First-principles data

Task: estimate the DFT-PBEsol result for NiFe3O6 in R3 (remark: doubtful).
Answer: V/N 9 Å^3/atom

Q: What does DFT (LDA) give for a 2D form of AuBr (uniaxial strain εyy = +6%, y in-plane and ⊥ shortest lattice vector)?
A: The elastic strain energy is 4.514 meV/atom and the in-plane uniaxial stress (+ tensile, − compressive) is 0.618 N/m.